Computed values

Q: What does SevenNet-0 (machine-learned potential) give for Ge9 Si1 [No. 160]?
A: The lowest optical phonon frequency at Γ (imaginary shown as negative) is 33.11 cm-1.

Q: What does GW (G0W0 from LDA) give for LiCl [P63mc] (-0.8% uniaxial strain along [0001])?
A: The calculated minimum direct energy gap is 8.790 eV.
Measurements on unstrained LiCl (rock-salt, Fm-3m) find a band gap of 9.5 eV (approximate).